Calculated properties

a parallel bilayer of GaSe midway between AbbA BccB and AbbA CaaC stacking, under a vertical pressure of 2 GPa, sites lettered from the bottom, anions in capitals | rev-vdW-DF2 (remark: not checked against measurements; sensitive to the choice of valence shells) | energy (enthalpy) relative to AbbA BccB stacking: 32.29 meV per unit cell | vertical distance between the nearest atomic planes of adjacent layers: 3.031 Å